DFT results

Within PBEsol, A15 Nb₃Al is found to have a DOS near EF (about ±0.4 eV) of 1.264 states/eV per atom.
Within r²SCAN+SOC, a neutral Zr vacancy (site 2 of 2) in ScZr4Se8 (R-3m) (26-atom cell) is found to have a DOS near EF (about ±0.4 eV) of 0.356 states/eV per atom.